Computed values

Task: estimate the HSE06//r2SCAN+rVV10 result for F-for-H exchanged 4H-SiC(000-1) (12.2 per nm²) starting from one H on every top C (0.98 nm² cell) (remark: a rebuilt layer, which a real surface needn't reach; on the hexagonally stacked one of this polytype's two terraces; r2SCAN+rVV10 missed its lab check on level shifts).
Answer: shift of the vacuum level from the unmodified surface (against the potential deep in the slab) 4.55 eV